We ran PET-OMAD-S (machine-learned potential) on YSc2In2N5 [No. 71] and found that its shear modulus (Hill average) is 100.9 GPa and its Young's modulus (Hill average) is 254.9 GPa. We ran GFN1-xTB (tight binding) on ordered Sn0.2Si0.3Ge0.5 [No. 5] and found that its shear modulus (Hill average) is 33.14 GPa, its Young's modulus (Hill average) is 86.58 GPa, its Poisson's ratio (Hill average) is 0.306 and its Vickers hardness (empirical estimate) is 5.004 GPa. When ordered K2Se2.5S0.5 [No. 8] is calculated with PET-MAD-S 1.6 (machine-learned potential), the shear modulus (Hill average) is 9.12 GPa, the Young's modulus (Hill average) is 23.12 GPa, the highest zone-centre vibration of the computed cell is 340.0 cm⁻¹, the energy of mixing from K2S3 and K2Se3 in the Cmc21 structure is 15.08 meV/atom, the Poisson's ratio (Hill average) is 0.267 and the longitudinal speed of sound in a polycrystal is 3.022 km/s. We ran PBE+D3(BJ) on SeS5 [No. 1] and found that its shear modulus (Hill average) is 9.74 GPa, its Young's modulus (Hill average) is 24.50 GPa, its Poisson's ratio (Hill average) is 0.258, its longitudinal speed of sound in a polycrystal is 3.283 km/s, its transverse speed of sound in a polycrystal is 1.875 km/s and its elastic Debye temperature is 215.3 K. We ran PET-MAD-S 1.6 (machine-learned potential) on SnPbSi3Ge5 [P1] and found that its shear modulus (Hill average) is 37.61 GPa, its Young's modulus (Hill average) is 94.11 GPa, its highest zone-centre vibration of the computed cell is 383.6 cm⁻¹, its energy of mixing from Sn2Si3Ge5 and Pb2Si3Ge5 in the C2 structure is 0.087 meV/atom, its Poisson's ratio (Hill average) is 0.251 and its longitudinal speed of sound in a polycrystal is 4.646 km/s. We ran MACE-MPA-0 (machine-learned potential) on ordered Ta0.5Nb0.5W [No. 10] and found that its shear modulus (Hill average) is 92.81 GPa, its Young's modulus (Hill average) is 251.5 GPa and its Poisson's ratio (Hill average) is 0.355. When Si7C [No. 215] is calculated with MEAM (force field), the shear modulus (Hill average) is 65.88 GPa, the Young's modulus (Hill average) is 164.4 GPa, the energy of mixing from Si and C in the Fd-3m structure is 136.7 meV/atom, the Poisson's ratio (Hill average) is 0.247, the Vickers hardness (empirical estimate) is 9.948 GPa and the longitudinal speed of sound in a polycrystal is 8.932 km/s. When W2MoSi6 [No. 71] is calculated with PET-OMAD-S (machine-learned potential), the shear modulus (Hill average) is 165.5 GPa and the Young's modulus (Hill average) is 393.3 GPa. We ran PET-OMAD-S (machine-learned potential) on HfZr2N3 [No. 164] and found that its shear modulus (Hill average) is 142.0 GPa, its Young's modulus (Hill average) is 358.3 GPa, its elastic constant C11 is 428.5 GPa, its elastic constant C12 is 139.2 GPa, its elastic constant C13 is 185.0 GPa and its elastic constant C33 is 381.2 GPa. When YSc5N6 [No. 12] is calculated with PBE, the shear modulus (Hill average) is 142.3 GPa and the Young's modulus (Hill average) is 340.6 GPa. When CsRbPt3S4 [No. 42] is calculated with PET-OMat-S (machine-learned potential), the shear modulus (Hill average) is 6.88 GPa, the Young's modulus (Hill average) is 18.47 GPa, the highest zone-centre vibration of the computed cell is 368.2 cm⁻¹, the energy of mixing from Cs2Pt3S4 and Rb2Pt3S4 in the Fmmm structure is 1.524 meV/atom, the Poisson's ratio (Hill average) is 0.342 and the longitudinal speed of sound in a polycrystal is 2.148 km/s. When TiTa2MoSi8 [No. 25] is calculated with PET-MAD-S 1.6 (machine-learned potential), the shear modulus (Hill average) is 68.63 GPa and the Young's modulus (Hill average) is 178.9 GPa.